First-principles data

At the HSE06 level, a Va_Hf center in m-HfO2 (charge +1, spin 1/2, about C1 symmetry, nucleus: O with 2 O at 1.41 to 1.43 Å and 1 Hf at 2.68 Å, part of the defect, 3.16 Å from the atom with the most spin) (remark: a lower, rearranged state exists; the state is in doubt) shows a principal ¹⁷O hyperfine value (smallest in size) of -1.89 MHz, a principal ¹⁷O hyperfine value (middle in size) of -2.19 MHz, a principal ¹⁷O hyperfine value (largest in size) of -3.43 MHz and a core-polarization part of the isotropic ¹⁷O hyperfine coupling of 0.22 MHz.
According to HSE06, As on Si's site next to interstitial H in alpha-quartz SiO2 [P3221] (charge +1, spin 1/2, about C1 symmetry, nucleus: O with 1 Si at 1.65 Å and 1 As at 1.72 Å, 1.72 Å from the atom with the most spin) (remark: this charge is never the stable one) has a principal ¹⁷O hyperfine value (smallest in size) of -38.5 MHz, a principal ¹⁷O hyperfine value (middle in size) of -38.8 MHz, a principal ¹⁷O hyperfine value (largest in size) of -62.4 MHz and a core-polarization part of the isotropic ¹⁷O hyperfine coupling of 4.69 MHz.
At the HSE06 level, a Va_O center in θ-Al2O3 [C2/m, #12] (charge +1, spin 1/2, on the O site with 3 Al at a mean 1.83 Å, about Cs symmetry, nucleus: O with 4 Al at 1.84 to 1.99 Å, 4.19 Å from the atom with the most spin) (remark: this charge is never the stable one) shows a principal ¹⁷O hyperfine value (smallest in size) of -19.3 MHz, a principal ¹⁷O hyperfine value (middle in size) of -19.3 MHz, a principal ¹⁷O hyperfine value (largest in size) of -29.1 MHz and a core-polarization part of the isotropic ¹⁷O hyperfine coupling of 2.11 MHz.